DFT results

PET-OMAD-S (machine-learned potential) predicts that ZrGaCd2 [#139] has a lowest q = 0 optical phonon frequency ν_opt (minus sign if imaginary) of 60.31 1/cm.

SevenNet-0+D3(BJ) (machine-learned potential) predicts that Pb2ZrTiO6 [#123] has a lowest q = 0 optical phonon frequency ν_opt (minus sign if imaginary) of -212.0 1/cm.

DFT-PBEsol predicts that TaPt2Al5 [#139] has a lowest q = 0 optical phonon frequency ν_opt (minus sign if imaginary) of 87.28 1/cm.

PET-MAD-S 1.6 (machine-learned potential) gives NaSnF2Br [#11] a lowest q = 0 optical phonon frequency ν_opt (minus sign if imaginary) of 32.80 1/cm.

PET-MAD-S 1.6 (machine-learned potential) predicts that In4NP2As [P3m1] has a lowest q = 0 optical phonon frequency ν_opt (minus sign if imaginary) of 38.78 1/cm.

DFT-PBEsol gives Sc2Rh4TlAl [#123] a lowest q = 0 optical phonon frequency ν_opt (minus sign if imaginary) of 106.5 1/cm.

PET-OMAD-S (machine-learned potential) gives Ba2SrS3 [P-3m1] a lowest q = 0 optical phonon frequency ν_opt (minus sign if imaginary) of 65.17 1/cm.

DFT (LDA) predicts that a two-dimensional structure of CrSe2 (remark: not the ground state) has a lowest q = 0 optical phonon frequency ν_opt (minus sign if imaginary) of 146.6 1/cm.